Calculated properties

AsH3 adsorbed at the bare (110) facet of NiAl, coverage 1.08 per nm², reacted: split into AsH (on Al and Ni) and 2 × H (on Ni), 2 As-H bonds opened
functional: rev-vdW-DF2
remark: the same calculation in r2SCAN+rVV10 missed its lab check; other products may be lower
reaction energy for chemisorption from the gas, with reaction at the surface (negative = exothermic): -1.77 eV

gaseous AlH2(OtBu)⁺, doublet, cation of: (tert-butoxo)dihydridoaluminium
functional: ωB97X-D3(BJ)
q_Hirshfeld(Al): 0.70 e
Hirshfeld charge of each terminal hydrogen attached directly to the central aluminum: -0.10 e
sum of Hirshfeld atomic charges over the tert-butoxido ligand: 0.51 e
Hirshfeld spin density on Al: 0.02
Hirshfeld spin population per terminal H on the central Al: 0.02
sum of Hirshfeld atomic spin populations over the tert-butoxido ligand: 0.94

isolated neutral Ga–Se atom pair, lowest electronic state found, relative to the separate atoms
functional: scalar-relativistic Hartree-Fock
remark: not checked against measurements
E_int at R = 0.6 Å: 937.5 eV
E_int at R = 0.7 Å: 547.1 eV
E_int at R = 0.8 Å: 306.7 eV
E_int at R = 0.9 Å: 179.9 eV
E_int at R = 1 Å: 110.3 eV
E_int at R = 1.1 Å: 69.78 eV

gaseous Ni(vtms)(CO)2, name: dicarbonyl(vinyltrimethylsilane)nickel
functional: ωB97M-V without VV10//ωB97X-D3(BJ)
remark: not checked against measurements
mean static electronic polarisability: 21.3 Å3

Ge (Fd-3m) with In on 1.85% of the Ge sites (8.1×10²⁰ cm⁻³), periodic array of neutral dopants, at the undoped r2SCAN lattice, no spin-orbit coupling, conduction band edge taken at L
functional: TASK on r2SCAN geometries
remark: not checked against measurements
depth of the Fermi level below the VBM: 0.391 eV
EC − EF: 1.058 eV

c-Si, Br at a substitutional site (Br_Si)
functional: r2SCAN with HSE06 band edges
remark: a charge may not be stable
(2+/+) CTL above the VBM: 0.25 eV
(2+/+) CTL below the CBM: 0.89 eV

perovskite-type SrHfO3, stress-free, space group Pnma, pseudocubic axes a ≤ b ≤ c
functional: r2SCAN+rVV10
lattice parameter along the a axis: 4.071 Å
lattice constant b: 4.078 Å
cell length c: 4.078 Å
volume per f.u.: 67.69 Å3

Br–H bond cleavage in adsorbed HBr on Mo(111), leaving Br* and H*
functional: harmonic transition-state theory on rev-vdW-DF2
remark: this method missed its lab check on barriers; the saddle is mainly another motion than the bond's breaking
log10 k_fwd (s⁻¹) at 200 °C: 12.4
log10 k_fwd (s⁻¹) at 300 °C: 12.5
log10 k_fwd (s⁻¹) at 400 °C: 12.6
log10 of the site-normalized backward rate constant in s⁻¹ at unit coverages, 300 °C: -9.0
log10 of the reaction probability per gas-surface collision at 300 °C: 0.0

the aqueous cleavage of the Si-Ge bond of SiH2(GeH3)-GeH3 (a cluster model of SiGe) by OH⁻, 3 further explicit waters, etchant at 1 mol/L, associative path
functional: ωB97M-V/SMD//B3LYP-D4
remark: this method missed its lab check; ωB97M-V's barriers for Ge and SiGe are far above those from measured etch rates
electronic part (gas phase) of the Gibbs activation barrier at 25 °C: -85.9 kJ/mol
continuum solvation contribution to the Gibbs energy of activation at 25 °C: 69.3 kJ/mol
ΔZPVE term in ΔG‡ (25 °C): 12.3 kJ/mol
finite-temperature enthalpy correction to the Gibbs free energy barrier (without ZPVE) at 25 °C: -3.1 kJ/mol
entropic contribution (−TΔS‡) to the Gibbs free energy of activation at 25 °C: 59.2 kJ/mol

amorphous 1:3:2 indium-gallium-zinc oxide, Ga atom (bonded to 4 O at 1.78 to 1.94 Å), defect-free, quenched sample 2
functional: DFT-r2SCAN
remark: such values missed their lab check; a learned potential made the glass
⁷¹Ga quadrupolar coupling constant C_Q: -23.5 MHz
EFG asymmetry parameter η: 0.72

Cu3Au-type HfRh3
functional: r2SCAN + spin-orbit coupling
remark: not checked against measurements
areal ballistic conductance for transport normal to the (001) plane: 0.985 ×10¹⁵ S/m²
areal ballistic conductance for transport normal to the (110) plane: 0.991 ×10¹⁵ S/m²
areal ballistic conductance for transport normal to the (111) plane: 1.02 ×10¹⁵ S/m²
mean ballistic G/A, averaged over all planes: 1.00 ×10¹⁵ S/m²

4H-SiC (space group P6₃mc) in which Sn replaces 2.08% of the Si atoms (1.0×10²¹ cm⁻³), periodic array of neutral dopants, site beside 4 C (hexagonal), at the undoped r2SCAN lattice, site symmetry 3m, no spin-orbit coupling
functional: DFT-r2SCAN
remark: not checked against measurements; another form is close in energy, and other methods may prefer it
electron–dopant coupling strength (RMS matrix element × cell volume, Δk = 1.18 Å⁻¹, 0.00 eV from the CB edge): 17 eV Å³

adsorbed cyclic C(CH2CH3)CH2CH2CH2CH on the NiSi(111) surface exposing both Ni and Si
functional: rev-vdW-DF2
shortest interfacial C–Si bond, adsorbate C to surface Si: 1.96 Å
length of the longest C-C bond within the adsorbed species: 1.57 Å

InAl7N8 (Cm), interstitial C, an ordered alloy
functional: G0W0@r2SCAN + r2SCAN relaxation energies
remark: a lower state may be missing; the host's gap may be too narrow; not converged with the cell's size; not checked against measurements
(2+/+) CTL above the VBM: 2.16 eV
(−/2−) CTL above the VBM: 4.30 eV

HCHO on θ = 0.25 ML O (hcp hollows, 2×2) on Ru(0001), coverage 0.99 per nm², intact
functional: r2SCAN+rVV10
remark: not checked against measurements
E_slab+ads − E_slab − E_ads,free: -1.39 eV

gaseous Al(nBu)Cl2⁻, doublet, anion of: butyldichloroaluminium
functional: ωB97X-D3(BJ)
q_Hirshfeld(Al): 0.10 e
Hirshfeld charge on the butyl ligand: -0.39 e
Hirshfeld partial charge on each chlorine atom: -0.36 e
Hirshfeld spin density on Al: 0.76
Hirshfeld spin population on the butyl ligand: 0.11
Hirshfeld ρs per Cl atom: 0.07